DFT results

PET-OMat-S (machine-learned potential) gives Al2W3Ti3 (R32, no. 155) a softest optical mode frequency at q = 0 (negative if unstable) of 74.30 cm-1.